DFT results

crystal & symmetry & system & method & mean distance from B to 2 N neighbours (for the defect's B) [Å] & bond length C-B (at the defect) [Å] \\
\hline
wurtzite AlN & P63mc & B on Al's site next to C on N's site, charge +2, Cs symmetry & HSE06 at r2SCAN's lattice & 1.502 & 1.542 \\